Calculated properties

WC gives a sheet of WMoS3Se (+2% uniaxial strain in its plane, at right angles to a shortest lattice vector) (remark: doubtful) an IP of 5.88 eV.
PBEsol gives Hf3Zr3CoBi2 (P-62m) (-0.5% biaxial strain in the (0001) plane) a calculated energy band gap of 0.00 eV.
r2SCAN predicts that Pb3SnS4 (Cmmm) (at 3 GPa) has a volume per atom of 24.9 Å3/atom.
HSE06 gives tetragonal Co₄Mg₃Ge (P4/mmm) (at 10 GPa) a DOS within ~0.2 eV of E_F of 0.295 states/eV per atom, a spin polarization P close to the Fermi level of -8.84 % and a largest atomic spin magnetic moment of 1.656 Bohr magnetons.